Computed values

Ba2CuSi (space group R3m) by r2SCAN+SOC => formation energy -0.32 eV atom⁻¹